[B3LYP-D4/C-PCM with no outer waters] aqueous [Hf(C4H3O6)(OH)2(H2O)]⁻, distorted octahedral, singlet, ligand bound by 1 alcohol O and 2 carboxyl O, protonated at alcohol O; ligand, in any protonation state: L-tartrate: bond length from Hf to the ligand's alcohol O = 2.038 Å, minimum Hf–O_carboxyl bond distance = 2.209 Å, maximum Hf–O(carboxyl) bond distance = 2.236 Å, Hf–OH bond length = 2.008 Å, Hf–OH₂ distance = 2.264 Å